DFT results

Within ωB97M-V//ωB97X-D3(BJ), dissociative electron capture by gaseous ZrHF3 to give ZrHF2 + F⁻ (remark: not checked against measurements) is found to have a thermochemical threshold at 0 K of 3.49 eV. Within r2SCAN+rVV10, polar orthorhombic (Pca21) HfO2 with Yb on 12.5% of the cation sites and compensating vacancies on 3.12% of the O sites (stress-free, one quasi-random Hf28Yb4O62 cell, single domain, axis 1 the long one and 3 along the polarization as counted from fluorite) is found to have a clamped-ion piezoelectric constant e33 of 0.50 C m⁻², an ion-relaxation contribution to e33 of -1.16 C m⁻² and a clamped-ion elastic constant C33 of 438 GPa. the W(CH3NCH2)(N(CH3)2) surface species on W(110) was studied in rev-vdW-DF2, where its total net Bader charge summed over the adsorbate atoms equals -0.95 e, its work function shift on adsorption at 1 adsorbate per 1.14 nm² equals -1.28 eV and its highest harmonic vibrational frequency of the adsorbate equals 2999 cm⁻¹. Within ωB97M-V//ωB97X-D3(BJ), the product complex of the gas-phase reaction Si(CH3)3(OCH3) + Si(OH)2(OSiH3)2 → Si(CH3)3(OSi(OH)(OSiH3)2) + CH3OH (singlet; second reactant: a molecular model of a geminal silanol; surface modeled: silica) (remark: not checked against measurements) is found to have an enthalpy relative to the separated reactants at 298 K of -57.5 kJ/mol. Within transition-state theory on r2SCAN+rVV10, bis(ethylcyclopentadienyl)ruthenium adsorbed on a full inhibitor layer of benzaldehyde (bound by benzaldehyde → C7H5O* + ½ H2; 2.5 per nm²) on clean (0001) surface of ruthenium (1.57 nm² cell, gas at 10 Pa) (remark: not checked against measurements; with estimated vibrations) is found to have a log₁₀ of the equilibrium fractional surface coverage of the undissociated molecule at 250 °C, reactions excluded of -5.3. One CO molecule in carbon-doped oxide (SiCOH) with one CH3 for every three Si (amorphous Si30C10O55H30 model) (at one cell's lowest site, centred 2.81 Å from the nearest atom of the undisturbed glass, closest contact C to H 2.87 Å) was studied in PBE0-D3(BJ) on r2SCAN+rVV10 geometries (remark: not checked against measurements; the glass is a bond-switching model), where its solution energy (relative to the free gas, negative if bound) equals -0.27 eV. Within PBEsol ΔSCF on r2SCAN+rVV10 geometries, a surface Ru atom (bonded to 6 Al and 4 Ru, and to F of the adsorbate; level with the adsorbate-free surface's top heavy atom; one of 4 alike) beside reacted NF3 (split into N (on Al and Ru) and 3 × F (on Al and Ru)) on bare, unpassivated (110) RuAl (coverage 1.00 per nm²) (remark: its lab check passed, but had no case like this; its calibration, in a metal, may not carry over; other products may be lower) is found to have a Ru 3d5/2 BE (vs. EF, one-point calibration to experiment) of 278.51 eV. Within r2SCAN meta-GGA, a Ga atom (bonded to 6 O at 1.92 to 2.14 Å) in InGaZnO4 in the amorphous phase (defect-free, quenched sample 5) (remark: such values missed their lab check; a learned potential made the glass) is found to have a nuclear quadrupole coupling constant C_Q of ⁷¹Ga of -8.8 MHz and an asymmetry parameter of the nuclear quadrupole interaction of 0.70.